compound & symmetry & system & method & crystallographic density D_x [g cm⁻³] & mean NN distance [Å] & length of lattice vector a [Å] & length of lattice vector c [Å] & Ga–neighbour distance averaged over the 4 closest atoms [Å] & B–neighbour distance averaged over the 4 closest atoms [Å] \\
\hline
GaBIn2P4 & P-4m2, #115 & 1/1 SL & DFT-PBE & 4.331 & 2.326 & 3.818 & 11.41 & 2.358 & 2.166 \\